DFT results

Task: estimate the transition-state theory on optB88-vdW//r²SCAN+rVV10 (no better than guessing on published processes) result for the initial uptake of tricarbonyl(trimethylenemethane)ruthenium with no inhibitor on Ru(0001), with a quarter layer of O in hcp hollows (2×2) versus amorphous SiO2 with 4.1 OH per nm² (precursor at 10 Pa) (remark: r2SCAN+rVV10 missed its lab check on sticking probabilities; first steps on ideal surfaces, not a film's selectivity; one patch of a glass that a learned potential made; the reference surface relaxed to a lower form; the slab has a lower form; this approach missed its lab check on selectivity; uptake on O-covered Ru may be too high).
Answer: log10 of the uptake rate on O-covered Ru over that on SiO2 (150 °C) 4.6